r2SCAN-D4//ωB97X-D3(BJ) predicts that the gas-phase dissociative electron attachment e⁻ + InMe3(C2H4) → InMe2(C2H4) + CH3⁻ (remark: not checked against measurements) has a thermochemical threshold energy at 0 K of 2.46 eV.